First-principles data

When Mg2Zn3S4Te in R3m, rhombohedral is calculated with mBEEF, the calculated min. direct gap is 0.951 eV.